Compound	Symmetry	System	measured	Theory	Remark	Result
Cs2GeCl5Br	I4mm	-	-	hybrid DFT (HSE06)	-	calculated VBM–CBM gap 3.28 eV
Na2MgSiS4	I-42m	-	-	PET-MAD-S 1.6+D3(BJ) (machine-learned potential)	-	C44 11.71 GPa; νH 0.300; speed of sound (longitudinal, polycrystalline) 5.041 km/s; vt (polycrystal) 2.692 km/s; Debye temperature from elastic wave velocities 332.6 K
FeB-type manganese monoboride	-	-	saturation moment per atom = 0.96 μB (extrapolated to 0 K)	TM	-	net magnetic moment μ 0.92 μB per atom
AlSiSb	P3m1	+3% biaxial strain parallel to (11-20)	-	MACE-MPA-0 (machine-learned potential)	-	energy difference ΔE with respect to the unstrained lattice 15.07 meV/atom; average in-plane stress (tensile positive) 2.931 GPa
Bi5CN4	I4/m	-	-	WC	doubtful: it includes the strain energy of another functional's geometry	formation energy 0.75 eV per atom
V3O4Se2	P3m1	-	-	HSE06+D3(BJ)	doubtful	formation energy -1.49 eV per atom
Ge2Ga2Te5	P-3m1	-	-	MN15-L	-	electronic density of states near the Fermi level (within about 0.2 eV) 0.323 states/eV per atom
PbPo	F-43m	-	-	DFT (r2SCAN)	-	calculated smallest valence-to-conduction band gap at the same k-point 1.058 eV
In3Al5PAs7	R3m	-	-	GFN1-xTB (tight binding)	-	volume per atom 23.3 Å³ per atom
orthorhombic calcium titanium oxide	-	-	smallest direct gap = 3.5 eV (orthorhombic perovskite, Gamma-Gamma, approximate)	DD-r2SCANH	-	calculated smallest valence-to-conduction band gap at the same k-point 4.372 eV
TiPt6Ge6	P6/mmm	-	-	HISS	-	calculated VBM–CBM gap 0.00 eV
AgH2OCl	Pmma	+1% biaxial strain parallel to (001)	-	hybrid DFT (HSE06)	-	lowest photon energy hν with α ≥ 10 μm⁻¹ 5.192 eV; 589 nm reflectivity 7.947 %; optical constant n at 589 nm 1.785; imaginary refractive index (589 nm) 0.000; optical constant n at 193 nm 1.920; imaginary refractive index (193 nm) 0.487
Nb5Si3 (pentaniobium trisilicide)	I4/mcm	-	a = 6.57, c = 11.881 Å (tetragonal), density = 7.2 g/cm³ (α)	DFT (r2SCAN)	-	lattice parameter along the a axis 6.586 Å; c 11.88 Å; calculated density 7.073 g/cm³; nearest-neighbor distance averaged over all atoms 2.565 Å; shortest center-to-vertex distance in the Si coordination polyhedron 2.396 Å; distance from Si to its farthest first-shell neighbor 2.971 Å
Ni2AuIn	P4/mmm	-	-	MACE-MPA-0 (machine-learned potential)	-	incompressibility 136 GPa
TaWNiAl	F-43m	-	-	DFT-PBEsol	without LO-TO splitting	ω_max(Γ) 290 1/cm
Pb5S6	C2/m	-	-	DFT-PBEsol	-	calculated density 7.090 g/cm³; nearest-neighbor distance averaged over all atoms 2.827 Å; lattice parameter along the a axis 7.066 Å; b-axis length 12.20 Å; c 7.059 Å; conventional unit-cell parameter β 109.0 deg
NpCuPO	P4/nmm	-	-	SCAN+rVV10	-	electronic density of states near the Fermi level (within about 0.2 eV) 1.319 states/eV per atom; spin polarization near the Fermi level 95.34 %; largest local spin magnetic moment μ_spin 3.368 μ_B
SrMnSn	P4/nmm	-	-	HSEsol	-	largest local spin magnetic moment μ_spin 4.319 μ_B
TiRh7	Fm-3m	+1% biaxial strain parallel to (110)	-	r2SCAN+SOC	-	volume per atom 14.0 Å³ per atom
ZrRu5Si4	P4/mmm	-	-	HISS	-	volume per atom 13.0 Å³ per atom
TaTi2Se6	C2/m	-	-	HSEsol	-	calculated VBM–CBM gap 0.00 eV
PdNi6Au3Sn2	P-3m1	-	-	PBEsol+DMFT	-	largest long-lived d-shell local moment in the paramagnetic state 0.262 μ_B; maximum short-time (τ = 0) d-shell moment 1.014 μ_B; effective mass enhancement 1.637
BaHfAsPO8	Cm	+2.4% biaxial strain in the (100) plane, other dimensions held	-	DFT (r2SCAN)	-	energy difference ΔE with respect to the unstrained lattice 9.318 meV/atom; average in-plane stress (tensile positive) 4.246 GPa
Ag2SnCl6	R-3	biaxially strained by -3% in the (0001) plane, cell otherwise fixed	-	HSE06+D3(BJ)	-	calculated VBM–CBM gap 3.28 eV
BaIrPtO6	P312	+0.5% biaxial strain parallel to (0001)	-	DFT (LDA)	-	net magnetic moment μ 0.09 μB per atom
Au3AlSbBi	P2_1/m	-	-	DFT-PBEsol	-	average of the 5 shortest interatomic distances from the Al site 2.606 Å
ZrCuAl	P-62m	-	-	hybrid DFT (HSE06)	-	formation energy -0.45 eV per atom
Mg2CrTaN4	P2/m	[100] axis strained by +1.5%, remaining dimensions unchanged	-	hybrid DFT (HSE06)	-	net magnetic moment μ 0.00 μB per atom
ScCu2O4	I4_1/a	using the GdCu2O4 cell parameters	-	PBEsol+DMFT	-	largest long-lived d-shell local moment in the paramagnetic state 0.339 μ_B; maximum short-time (τ = 0) d-shell moment 0.865 μ_B; effective mass enhancement 2.117
GaSe2	P1	[100] axis strained by +2.4%, remaining dimensions unchanged	-	hybrid DFT (HSE06)	-	calculated VBM–CBM gap 1.50 eV
CdCoO2	P4/nmm	-	-	DFT-PBEsol	not the ground state	net magnetic moment μ 0.76 μB per atom
Ca2AgAuAs2	Amm2	-	-	PET-OMAD-S (machine-learned potential)	-	highest Gamma-point phonon wavenumber of the calculated cell 223.7 1/cm; E − E(P-6m2 ordering) 2.323 meV/atom